1. HfWO4 (Cmmm), (010) surface, 13.9 Å film: PBEsol vacuum work function 3.62 eV
2. TiCrSe$_{2}$ (P$\bar{3}$m1, trigonal): PBE mean density of states in a window of roughly ±0.2 eV centred on E$_{F}$ 0.601 states/eV per atom, DOS spin polarization near E$_{F}$ -1.25 %, largest atomic spin magnetic moment 3.350 μ_B
3. (1 0 0)-oriented WGeSi surface (Cmcm, orthorhombic), d$_{slab}$ = 9.2 Å: LDA vacuum work function 4.66 eV
4. Ga-jadeite (NaGaSi$_{2}$O$_{6}$): HSE06@PBE calculated energy gap 6.28 eV
5. (0001)-oriented lonsdaleite-type tin surface, d$_{slab}$ = 11.3 Å, hydrogen termination: PBEsol excess energy per unit surface area vs. the bulk and free H$_{2}$ molecules 0.373 J/m²
6. W6CoIr (Pm-3): LDA (remark: doubtful: it includes the strain energy of another functional's geometry) formation enthalpy 0.10 eV per atom
7. AgAl5 (C2/m), Sn substituting for Al (next to 2 Ag and 10 Al), 1 in 30: r2SCAN cell parameter a 14.82 Å, b-axis length 2.907 Å, lattice constant c 4.830 Å, avg. dopant–NN distance (12 neighbors) 2.937 Å, lattice volume change on a per-atom basis 1.778 %
8. inverse spinel magnesium gallate (Imma, orthorhombic): HSE06@PBE calculated largest energy gap near the Fermi level 4.411 eV, calculated ε(lowest unoccupied) − ε(highest occupied) 4.411 eV
9. YBi$_{2}$SbS$_{6}$ (Cm, monoclinic), sheet, 1-layer slab: HSE06@PBE calculated energy gap 1.67 eV
10. CsCl-type MnHg (Pm-3m), neutral Mn vacancy, 32-atom cell: PBE avg. 1NN radial relaxation around the defect (+ outward, − inward) -0.134 Å, maximum change in position of a host atom 0.134 Å
11. ordered InSe$_{0.5}$S$_{0.5}$ (P3m1, trigonal): LDA calculated minimum vertical band gap 0.250 eV
12. ordered In$_{0.5}$Al$_{0.125}$Ga$_{0.375}$S$_{0.25}$Se$_{0.75}$ (P3m1, trigonal): revPBE+D3(BJ) (remark: doubtful: it includes the strain energy of another functional's geometry) mixing energy relative to In$_{2}$Ga$_{2}$SSe$_{3}$ and In$_{2}$Al$_{2}$SSe$_{3}$ in the P3m1 structure -4.391 meV/atom
13. CdBe$_{4}$S$_{3}$Se$_{2}$ (R3m, rhombohedral): r2SCAN calculated minimum vertical band gap 2.539 eV
14. argutite (germanium dioxide), (0 0 1) slab, d$_{slab}$ = 4.4 Å: rigid-ion Morse (force field) surface energy 2.82 J/m²
15. CdAl2Se4 (I41/amd), Ag substituting for Cd, 1 in 4: LDA energy of substitution 1.39 eV
16. GaB$_{2}$As$_{3}$ (P3m1, trigonal), point defect $\mathrm{Si_{B}}$ (site 1 of 2), 1 out of 8: r2SCAN cell parameter a 3.654 Å, lattice constant c 8.950 Å, avg. dopant–NN distance (4 neighbors) 2.367 Å, lattice volume change on a per-atom basis 4.093 %